Computed values

[PET-OMat-S (machine-learned potential)] CuAl2Se4 (I-42m): softest optical mode frequency at q = 0 (negative if unstable) = 85.25 cm^-1
[PBEsol] VPd2Cu (P4/mmm): softest optical mode frequency at q = 0 (negative if unstable) = 109.8 cm^-1